Cr4GaC2P [P-6m2]; r2SCAN; formation energy from the elements: -0.16 eV/atom
monoclinic Sr2InSn2 [C2/m, No. 12]; r2SCAN; indium 5s occupation number per atom: 1.3; barycentre of the filled part of the In 5s band referenced to the Fermi energy: -5.98 eV; indium 5p occupation number per atom: 2.3; barycentre of the filled part of the In 5p band referenced to the Fermi energy: -3.20 eV; tin 5s occupation number per atom: 1.6; barycentre of the filled part of the Sn 5s band referenced to the Fermi energy: -7.26 eV
C10H10BrClN2OS [P-1]; r2SCAN+rVV10; oxygen electric field gradient (Vzz): -14.4 ×10²¹ V/m²; quadrupole asymmetry parameter for oxygen: 0.17; magnitude of CQ(O): 8.92 MHz; O NQR frequency ν_NQR (highest line): 2.66 MHz; sulfur electric field gradient (Vzz): 20.3 ×10²¹ V/m²; quadrupole asymmetry parameter for sulfur: 0.80
tetragonal Mg2In5 [I4/mmm, No. 139]; r2SCAN; closest In–In contact distance: 2.90 Å; shortest Mg–In bond length: 3.12 Å
monoclinic Zr2Ti4Co3N3 [C2/c, No. 15]; r2SCAN; ħω_p: 1.62 eV; r.m.s. Fermi speed: 1.59 ×10⁵ m/s; bulk resistivity × electron mean free path: 32.6 ×10⁻¹⁶ Ω m²; lowest Drude plasma frequency: 1.20 eV; maximum Drude plasma frequency: 1.90 eV; resistivity–mean free path product along the best axis: 24.2 ×10⁻¹⁶ Ω m²
hexagonal Ca3MgAl3Ge2 [P-62m, No. 189]; r2SCAN; unscreened Drude plasma energy: 3.20 eV; lowest-energy plasmon: 13.50 eV; solar absorptance αs (opaque): 42 %; daylight transmission at 10 nm thickness: 17 %; hyperbolic spectral bandwidth Δ(ħω): 0.00 eV; average imaginary part of the interband relative permittivity (800–2500 nm): 28
orthorhombic C17H14O3 [Cmc2_1, No. 36]; r2SCAN+rVV10; bulk modulus B: 12 GPa
monoclinic Tl6SeBr2Cl2 [C2/m, No. 12]; r2SCAN+rVV10; mean Bader charge on thallium atoms: 0.60 e; mean Bader charge on selenium atoms: -0.91 e; mean Bader charge on bromine atoms: -0.65 e; mean Bader charge on chlorine atoms: -0.70 e
tetragonal Hf3CoNi2 [P4/mmm, No. 123]; r2SCAN; shortest Hf–Ni bond length: 2.73 Å; shortest Hf–Co bond length: 2.74 Å
cubic LiScPdGe [F-43m, No. 216]; r2SCAN shifted to the HSE06 gap; static refractive index n(0): 4.26; ε_inf: 18.2; index of refraction n for 589 nm light: 4.44; direct absorption onset at α = 1 μm⁻¹: 1.29 eV; calculated absorption onset relative to the band gap: 0.50 eV; direct absorption onset at α = 10 μm⁻¹: 1.30 eV
monoclinic Ba4Ir3Ag [Pm, No. 6]; r2SCAN; silver electric field gradient (Vzz): 10.7 ×10²¹ V/m²; quadrupole asymmetry parameter for silver: 0.80
monoclinic Ba2ErNpS6 [P2_1/c, No. 14], neptunium-237 Mössbauer spectra; r2SCAN+rVV10; Np isomer shift δ (vs. NpAl2): -22 mm/s
rhombohedral BaPt3In4 [R-3m, No. 166]; r2SCAN; optical absorption per unit volume of a small spherical particle in water between 400 and 700 nm: 23 μm²/μm³; optical absorption per unit volume of a small spherical particle in water between 700 and 1350 nm: 4.5 μm²/μm³
CaLa2HfAs4 [P2/m]; r2SCAN+rVV10; real part of the dielectric constant at a wavelength of 633 nm: 8.0; optical dielectric constant (imaginary part, 633 nm): 11
monoclinic Ba3Cu2Ge4 [C2/m, No. 12]; r2SCAN; modulus of elasticity in shear: 30.8 GPa; Young's modulus: 76.7 GPa; ν: 0.25; mass per unit volume: 5.76 g/cm^3; bulk modulus (K): 50.2 GPa; universal anisotropy index A^U: 0.06
monoclinic C2H4F2O6Pb2S2 [C2/c, No. 15]; r2SCAN+rVV10; effective mass of electrons along the crystallographic b axis: 1.4 mₑ; electron effective mass me* along the c direction: 1.6 mₑ; electron effective mass m* parallel to the reciprocal axis a*: 30 mₑ